Task: estimate the DFT (r2SCAN) result for Li3AmAs2 [P-3m1].
Answer: mean Bader charge (Li) 0.85 e, mean Bader charge (Am) 1.40 e and mean Bader charge (As) -1.98 e

Task: estimate the DFT (r2SCAN) result for N₃OZr₄ [Cmmm].
Answer: mean Bader charge (Zr) 1.89 e, mean Bader charge (O) -1.53 e and mean Bader charge (N) -2.01 e

Task: estimate the DFT (r2SCAN) result for intermetallic Nb₁₂RhSn₃ [Pmmm].
Answer: mean Bader charge (Nb) 0.39 e, mean Bader charge (Rh) -1.64 e and mean Bader charge (Sn) -0.99 e

Q: What does DFT (r2SCAN) give for intermetallic La₂Mg₃Ni₂Al [Cm]?
A: The mean Bader charge (La) is 1.06 e, the mean Bader charge (Mg) is 1.15 e, the mean Bader charge (Ni) is -2.60 e and the mean Bader charge (Al) is -0.12 e.

Q: What does DFT (r2SCAN) give for AsS₃Sc₆Se₂ [C2/m]?
A: The mean Bader charge (Sc) is 1.62 e, the mean Bader charge (As) is -1.82 e, the mean Bader charge (Se) is -1.44 e and the mean Bader charge (S) is -1.68 e.

Q: What does r2SCAN+U give for the francium copper nickel fluoride FrCuNiF₆ [Imma]?
A: The mean Bader charge (Fr) is 0.96 e, the mean Bader charge (Cu) is 1.73 e, the mean Bader charge (Ni) is 1.56 e and the mean Bader charge (F) is -0.71 e.

Q: What does DFT (r2SCAN) give for the erbium cobalt boride ErCo₄B [P6/mmm]?
A: The mean Bader charge (Er) is 1.58 e, the mean Bader charge (Co) is -0.27 e and the mean Bader charge (B) is -0.50 e.

Task: estimate the r2SCAN+rVV10 result for the calcium lanthanum yttrium sulfide Ca₃La₃YS₈ [R-3m].
Answer: mean Bader charge (Ca) 1.48 e, mean Bader charge (La) 1.75 e, mean Bader charge (Y) 1.97 e and mean Bader charge (S) -1.46 e